V<sub>8</sub>Ta<sub>3</sub>Ti [#156], neutral Ta-site vacancy (v<sub>Ta</sub>) (next to 4 Ta and 12 V), 36-atom cell, from the pure elements
functional: HSE06 hybrid DFT
remark: doubtful: it includes the strain energy of another functional's geometry
defect formation energy: 6.20 eV

ordered Ta<sub>0.2</sub>Nb<sub>0.8</sub>C [#166], neutral C-site vacancy (V<sub>C</sub>) (site 2 of 3), 40-atom cell, from the pure elements
functional: BEEF-vdW
remark: doubtful: it includes the strain energy of another functional's geometry
defect formation energy: 0.26 eV

ordered Ge<sub>0.625</sub>Si<sub>0.375</sub> [#6], neutral Si-site vacancy (V<sub>Si</sub>) (site 2 of 3), 32-atom cell, Ge-rich
functional: MACE-MPA-0 (machine-learned potential)
defect formation energy: 2.14 eV

HfPd6Zn5 [Cmmm], neutral Hf-on-Zn antisite (site 1 of 3), 36-atom cell, from the pure elements
functional: DFT (PBEsol)
defect formation energy: 0.27 eV

Cu<sub>8</sub>Y<sub>3</sub>Mg [#8], neutral Cu-site vacancy (V<sub>Cu</sub>) (site 1 of 4), 36-atom cell, from the pure elements
functional: r2SCAN+D3(BJ)-ATM
remark: doubtful: it includes the strain energy of another functional's geometry
defect formation energy: 1.34 eV

Cu<sub>3</sub>Ti<sub>4</sub>O<sub>12</sub> [#204], neutral native O interstitial (O<sub>i</sub>), 38-atom cell, from the pure elements
functional: HSE06 hybrid DFT
remark: doubtful: it includes the strain energy of another functional's geometry
defect formation energy: 2.14 eV

Al<sub>4</sub>Mg<sub>8</sub>Ca [#12], neutral Ca-on-Mg antisite defect (Ca<sub>Mg</sub>) (14-fold site), 26-atom cell, from the pure elements
functional: r2SCAN meta-GGA
defect formation energy: 0.01 eV

Sn<sub>2</sub>Mg<sub>6</sub>Ba [#123], neutral Sn-on-Mg antisite defect (Sn<sub>Mg</sub>) (14-fold site), 36-atom cell, from the pure elements
functional: r2SCAN meta-GGA
defect formation energy: -0.18 eV

MoHf<sub>5</sub>N<sub>6</sub> [#187], neutral Hf-site vacancy (V<sub>Hf</sub>) (site 3 of 3), 48-atom cell, from the pure elements
functional: DFT (PBEsol)
defect formation energy: 2.25 eV

PtIrSc<sub>2</sub> [#65], neutral Ir-site vacancy (V<sub>Ir</sub>), 32-atom cell, from the pure elements
functional: HSE06 hybrid DFT
remark: doubtful: it includes the strain energy of another functional's geometry
defect formation energy: 1.88 eV

Ru<sub>2</sub>CaP<sub>2</sub> [#139], neutral C interstitial (C<sub>i</sub>), 25-atom cell, from the pure elements
functional: DFT (PBEsol)
defect formation energy: 2.27 eV

Zn<sub>5</sub>Rh<sub>5</sub>Sr<sub>2</sub> [#47], neutral B interstitial (B<sub>i</sub>), 24-atom cell, from the pure elements
functional: HSE06 hybrid DFT
remark: doubtful: it includes the strain energy of another functional's geometry
defect formation energy: 0.00 eV

AgCaF<sub>4</sub> [#15], neutral Ag-site vacancy (V<sub>Ag</sub>), 24-atom cell, from the pure elements
functional: PBEsol+D3(BJ)
defect formation energy: 2.54 eV

W2Mo5 [I4/mmm], neutral W-on-Mo antisite (next to 8 Mo), 35-atom cell, Mo-rich
functional: r2SCAN+SOC
remark: doubtful: it includes the strain energy of another functional's geometry
defect formation energy: 0.01 eV

rock salt yttrium monoselenide [#225], neutral Y-site vacancy (V<sub>Y</sub>), 32-atom cell, Se-rich
functional: PET-MAD-S 1.6 (machine-learned potential)
defect formation energy: -3.35 eV

NiAs-type AlP [P63/mmc], neutral Al vacancy, 72-atom cell, P-rich
functional: WC
remark: doubtful: it includes the strain energy of another functional's geometry
defect formation energy: 1.80 eV